First-principles data

* rhombohedral Ca3O8Sc4 (R-3m): r2SCAN meta-GGA formation energy -3.36 eV per atom
* cubic Hf3O8Ti (P-43m): DFT (PBEsol) formation energy -3.42 eV per atom
* orthorhombic GeHgNa2S4 (Pmn2_1): r2SCAN meta-GGA formation energy -0.78 eV per atom
* cubic Mg4Pd5Sn4 (P-43m): DFT (PBEsol) formation energy -0.59 eV per atom